Calculated properties

Task: estimate the PET-OMat-S (machine-learned potential) result for Ge replacing Ga (4-fold site) in orthorhombic FeGa$_4$Sr (space group Pmma) (1 of 16 replaced) (remark: doubtful: a label or description may not fit the structure that was computed).
Answer: energy of substitution 0.05 eV

Q: What does r²SCAN give for Se substituting for Sb (site 2 of 3) in In4Ga3Sb7 (space group R3) (1 in 14) (remark: doubtful)?
A: The energy of substitution is -0.28 eV.

Task: estimate the r²SCAN result for Cl replacing Se (site 1 of 4) in trigonal Cd$_3$MgSe$_2$Te$_2$ (space group P3m1) (1 of 12 replaced) (remark: doubtful).
Answer: energy of substitution 0.69 eV

Task: estimate the GGA-PBEsol result for P replacing B in cubic B$_6$Co$_{21}$Ga$_2$ (space group Fm-3m) (1 of 6 replaced).
Answer: energy of substitution -0.60 eV

Q: What does GGA-PBEsol give for Se replacing O (next to 1 Ir) in tetragonal Ba$_2$IrO$_4$ (space group I4/mmm) (1 of 20 replaced)?
A: The energy of substitution is 2.98 eV.

Task: estimate the r²SCAN result for Ge substituting for Ga in LaAuGa2 (space group R-3m) (1 in 16).
Answer: energy of substitution 0.03 eV

Task: estimate the rev-vdW-DF2 result for V substituting for Ta in HfZrTa2Ge2 (space group I4mm) (1 in 10) (remark: doubtful: it includes the strain energy of another functional's geometry).
Answer: energy of substitution -0.18 eV

Task: estimate the r²SCAN+D3(BJ) result for F replacing O (3-fold site) in monoclinic O$_6$ScSr$_2$Zr (space group C2/m) (1 of 18 replaced) (remark: doubtful: it includes the strain energy of another functional's geometry).
Answer: energy of substitution -3.77 eV

Q: What does r²SCAN give for Te substituting for Mg in karrooite (MgTi2O5) (space group Cmcm) (1 in 6)?
A: The energy of substitution is 8.24 eV.

Task: estimate the r²SCAN+SOC result for P replacing Bi in tetragonal BiPd$_5$Zn (space group P4/mmm) (1 of 4 replaced).
Answer: energy of substitution -0.36 eV

Q: What does MACE-MPA-0 (machine-learned potential) give for O replacing Cl (3-fold site) in α-Cl$_3$NY$_2$ (1 of 12 replaced)?
A: The energy of substitution is -0.50 eV.

Q: What does HSE give for In substituting for Sn in Pd8AuSn2 (space group P-1) (1 in 6) (remark: doubtful: it includes the strain energy of another functional's geometry)?
A: The energy of substitution is 0.10 eV.